Simulation summary

DFT-PBEsol run on InAlW2O8 in P-3m1 finished: incompressibility = 45 GPa